Calculated properties

| compound | space group | method | remark | net magnetization [μB/atom] |
|---|---|---|---|---|
| tetragonal sodium thioantimonate | - | r²SCAN+rVV10 | - | 0.00 |
| Sr3AuH5 | #63 | DFT (r2SCAN) | - | 0.00 |
| lead iodide | #164 | HSE06+D3 | - | 0.00 |
| LaPt | #221 | DFT (r2SCAN) | - | 0.00 |
| CoPt4CuAl2 | P4/mmm | DFT (r2SCAN) | - | 0.27 |
| Ir2AlSi | #139 | DFT (r2SCAN) | the magnetic order is undecided | 0.00 |
| AcCuS2 | P21/c | DFT (r2SCAN) | - | 0.00 |
| Th5O6Se4 | I4/mmm | DFT (r2SCAN) | - | 0.00 |
| Sr2YSbO6 | #12 | DFT (r2SCAN) | - | 0.00 |
| Be2PoTe | #26 | r²SCAN+rVV10 | - | 0.00 |
| MoO2Br2 | Cc | r²SCAN+D4 | - | 0.00 |
| ZrNF | Pnma | r²SCAN+D4 | - | 0.00 |
| Cs2HfO3 | Cmce | hybrid DFT (HSE06) | - | 0.00 |
| K4Ca(CN2)3 | #166 | hybrid DFT (HSE06) | - | 0.00 |
| Yb3S2F4 | #139 | DFT (r2SCAN) | - | 0.22 |
| KCdP | P4/nmm | DFT (r2SCAN) | - | 0.00 |
| rutile TiO2 | P42/mnm | r²SCAN+rVV10 | - | 0.00 |
| Cs2Cd2O3 | #12 | r²SCAN+rVV10 | - | 0.00 |
| Ba2BiInO6 | #139 | DFT (r2SCAN) | - | 0.00 |
| Ti2WC3 | #12 | DFT (r2SCAN) | - | 0.00 |
| fluorite-type strontium chloride | #225 | r²SCAN+rVV10 | - | 0.00 |
| RePt3 | #194 | DFT (r2SCAN) | - | 0.00 |
| SmIr4B4 | P42/n | DFT (r2SCAN) | 4f moments left out | 0.00 |
| LaNiGe2Si | #107 | DFT-LDA | - | 0.00 |